DFT-r2SCAN gives c-BN:Si (F-43m) with Si_N on 3.12% of N sites, 2.7×10²¹ cm⁻³ (periodic array of neutral dopants, at the undoped r2SCAN lattice, a competing form, site symmetry -43m) (remark: not checked against measurements) an E_rel vs. the preferred configuration of 3m site symmetry of 0.15 eV, an average Si nearest-neighbor distance of 1.806 Å, a Si off-center displacement of 0.00 Å and a total magnetization per dopant atom of 1 μ_B.